DFT results

Task: estimate the GGA-PBEsol result for the (010) surface of Ta2O5 (Cmmm) (13.0 Å film).
Answer: electron affinity 4.75 eV
In the lab, Ta2O5 (phase not stated) shows an electron affinity of 3.2 eV.

Q: What does SCAN give for a neutral Te vacancy (site 1 of 5) in a sheet of Ge2Sb4Se3Te5 (28-atom cell, from the pure elements) (remark: doubtful: it includes the strain energy of another functional's geometry)?
A: The formation energy is 1.39 eV.

Q: What does LDA give for a free-standing 2D crystal of Mo2WTe6?
A: The formation energy is -0.17 eV per atom.

Q: What does HSE06@PBE give for LiAg3O2 (Ibam)?
A: The computed band gap is 1.70 eV.

Task: estimate the HSEsol result for a Fe atom occupying a Hf lattice site (FeHf) in BaHfO2S (P4mm) (1 in 8).
Answer: computed gap between filled and empty levels 1.076 eV, net spin moment of the cell 4 μB and largest spin moment on one atom 3.197 μB

Task: estimate the WC result for an In2GaP3(010) slab (Imm2) (12.1 Å film).
Answer: ionization energy 5.08 eV

Q: What does HSE give for a TiO2(010) slab (Pnma) (7.5 Å film)?
A: The electron affinity is 4.01 eV.
When TiO2 (phase not stated) is measured, the electron affinity is 4.1 eV (from conduction band minimum versus vacuum).

Q: What does GGA-PBEsol give for a neutral S vacancy (next to 3 Cd and 1 Zn) in Cd2HgZn2S5 (R3m) (30-atom cell, from the pure elements)?
A: The formation energy is 2.54 eV.

Q: What does optB88-vdW give for the (11-20) surface of ZrWC2 (P-6m2) (9.1 Å film)?
A: The work function is 3.69 eV.

Task: estimate the r²SCAN result for a free-standing 2D crystal of 3R-WS2 (1 layer).
Answer: electron affinity 3.85 eV

Q: What does LDA give for Ga4AlN3P2 (R3m)?
A: The computed band gap is 0.00 eV.

Q: What does r2SCAN+D3(BJ) give for a free-standing 2D crystal of ordered WS0.5Se1.5 (C2/m) (2 layers)?
A: The electron affinity is 3.60 eV.

Task: estimate the HSE06@PBE result for ordered AlAs0.5Sb0.5 (P-4m2).
Answer: computed widest gap near the Fermi level 1.296 eV and computed gap between filled and empty levels 1.296 eV

Task: estimate the r²SCAN result for ThCo2As2 (P4/nmm).
Answer: density of states within about 0.2 eV of the Fermi level 0.354 states/eV per atom, spin polarisation near the Fermi level 6.46 % and largest spin moment on one atom 0.960 μB

Q: What does PBE0@PBE give for a sheet of MoSe2?
A: The electron affinity is 3.05 eV.

Q: What does GGA-PBEsol give for a Ga atom occupying an Al lattice site (GaAl) in RuAl (P4/mmm) (under +3% of biaxial strain in the (001) plane, 12.5% Ga)?
A: The density of states within about 0.4 eV of the Fermi level is 0.742 states/eV per atom.

Q: What does rVV10 give for a P atom occupying a Te lattice site (PTe) (site 1 of 2) in a sheet of GeSb2Se2Te2 (1 in 8)?
A: The substitution energy is 0.75 eV.

Task: estimate the r²SCAN result for a neutral Rb monovacancy (VRb) in CsRbPdCl6 (F-43m) (36-atom cell, from the pure elements).
Answer: formation energy 6.10 eV

Task: estimate the HSE06@PBE result for a free-standing 2D crystal of Sn3Se2S4 (P-1) (2 layers).
Answer: ionization energy 6.99 eV

Q: What does r²SCAN give for Al6P2NAs3 (P31m) (remark: doubtful)?
A: The electron effective mass is 0.20 electron masses.

Q: What does GGA-PBEsol give for an O atom occupying a N lattice site (ON) (next to 1 Ge and 2 Si) in ordered Ge0.5Si2.5N4 (I-4) (1 in 16)?
A: The substitution energy is -0.25 eV.

Task: estimate the SevenNet-0 (machine-learned potential) result for GaTaO4 (Cmc21).
Answer: bulk modulus 113 GPa

Q: What does rVV10 give for B1 CdO?
A: The bulk modulus is 130 GPa.
In experiments on it, the bulk modulus is 148 GPa (halite, static compression).

Task: estimate the GGA-PBEsol result for Co2SbAsSe2 (P21).
Answer: bulk modulus 132 GPa